Simulation summary

At the r2SCAN+rVV10 with HSE06 band edges level, a S antisite on the As site in orpiment (arsenic trisulfide) (site 4e at 0.1 0.31 0.23, in the growth that favours it most) (remark: further charges may be stable) shows a formation energy with Fermi level at valence band top (charge +1) of -0.06 eV, a formation energy with Fermi level at valence band top (charge 0) of 1.26 eV and a formation energy with Fermi level at valence band top (charge -1) of 2.55 eV.